DFT results

- Pb₂SeTe (Pmn2₁, orthorhombic), (100) surface plane, 9.1 Å film: HISS VBM depth below vacuum 5.08 eV
- Y₂CBr₂ (R3̄m, rhombohedral), 2D slab, 1 layer: r²SCAN+D3(BJ) VBM depth below vacuum 5.87 eV
- AgCd₂GaSe₄ (Cm, monoclinic), (010) surface plane, 10.4 Å film: r2SCAN meta-GGA VBM depth below vacuum 5.63 eV
- Pb₂SnS₃ (Immm, orthorhombic), (100) surface plane, 8.3 Å film: r2SCAN meta-GGA VBM depth below vacuum 4.63 eV
- CoCrO₄ (Cmcm, orthorhombic), (110) surface plane, 4.5 Å film: HSE06 hybrid DFT VBM depth below vacuum 8.58 eV
- PbZnSeTe (P3m1, trigonal), 2D slab, 1 layer: HSEsol (remark: doubtful) VBM depth below vacuum 6.20 eV
- Cs₂SrMnBr₆ (P3̄m1, trigonal), (101̄0) surface plane, 13.3 Å film: SOGGA VBM depth below vacuum 4.85 eV
- YFBr₂, point defect V(F) (q = 0) in a sheet, 36-atom cell: HSE06 hybrid DFT VBM depth below vacuum 4.64 eV
- SrMgSn (Pnma, orthorhombic), (100) surface plane, 8.1 Å film: SCAN+rVV10 VBM depth below vacuum 4.11 eV
- CdSn4Te5 (I4), (110) surface, 7.0 Å film: DFT (PBEsol) VBM depth below vacuum 4.21 eV
- Y₂Sc₃GaN₆ (C2/m, monoclinic), (100) surface plane, 13.7 Å film: HISS VBM depth below vacuum 3.76 eV
- ScAgSe₂ (P2₁2₁2₁, orthorhombic), (100) surface plane, 7.9 Å film: DFT (PBEsol) VBM depth below vacuum 5.67 eV
- Li2TlMnBr6 (P-1), (100) surface, 15.6 Å film: HSE06 hybrid DFT (remark: doubtful: the cells may differ in a second way, such as a distortion that only some of them made, so their differences needn't come from the stated change) VBM depth below vacuum 7.37 eV
- Ba₂AuCuAs₂ (P6̄m2, hexagonal), (112̄0) surface plane, 11.0 Å film: r²SCAN+D3(BJ)-ATM+SOC VBM depth below vacuum 3.34 eV
- Ga₆Te₄SeS, point defect S(Te) (q = 0) (site 4 of 4) in a sheet, 60-atom cell: r2SCAN meta-GGA (remark: doubtful) VBM depth below vacuum 5.58 eV
- ScInAl₂N₄ (C2/m, monoclinic), (010) surface plane, 7.6 Å film: TM VBM depth below vacuum 4.20 eV
- MgBe₂P₂ (P3̄m1, trigonal), (112̄0) surface plane, 7.3 Å film: BLYP VBM depth below vacuum 4.74 eV
- SnGeSiO6 (P312), (11-20) surface, 4.8 Å film: r2SCAN meta-GGA VBM depth below vacuum 8.05 eV
- GeSi2 (I41/amd), (100) surface, 7.8 Å film, hydrogen-capped: HSE06 hybrid DFT VBM depth below vacuum 4.98 eV
- Bi₃Sb₃S₂Te₇ (P1, triclinic), 2D slab, 1 layer: DFT-LDA (remark: doubtful) VBM depth below vacuum 5.37 eV
- Ba₂MgB₂S₆ (C2/m, monoclinic), (100) surface plane, 5.0 Å film: MGGAC VBM depth below vacuum 4.63 eV
- β-SrCN₂, (101̄0) surface plane, 4.6 Å film: r²SCAN+SOC VBM depth below vacuum 4.52 eV
- Hg₃S₂Se (Cc, monoclinic), (010) surface plane, 19.0 Å film: rMS-RPBEl VBM depth below vacuum 5.29 eV
- Na₂SrO₂ (P3̄m1, trigonal), (112̄0) surface plane, 5.6 Å film: r²SCAN+D3(BJ)-ATM VBM depth below vacuum 3.57 eV